Simulation summary

Crystal; Symmetry; Method; Remark; E_f [eV atom⁻¹]; lab value
tetragonal GaAlPSb; P4̄m2; DFT-r2SCAN; -; -0.36; -
trigonal CoAg₃C₆As₆; P3̄1m; PET-OMat-S (machine-learned potential); -; 1.31; -
tetragonal K₂InH₅; P4/mmm; DFT-HSE06; doubtful: it includes the strain energy of another functional's geometry; -0.06; -
hexagonal TiN; P6₃/mmc; RPA@PBEsol; doubtful: it includes the strain energy of another functional's geometry; -1.56; TiN (B1, Fm-3m): formation enthalpy = -336.2 kJ/mol (298 K)
K2Li2HfTe4; C222; rev-vdW-DF2; -; -1.00; -
monoclinic SnGe₄S₂Te₃; Cm; SevenNet-0 (machine-learned potential); doubtful: it relaxed to a cell whose proportions differ from the given one's by over 8%; -0.19; -
BiAsTe2S; P2/m; r2SCAN+D3(BJ); -; -0.18; -
monoclinic Sr₄As₂ClBr; P2/m; vdW-DF3-opt1; -; -1.79; -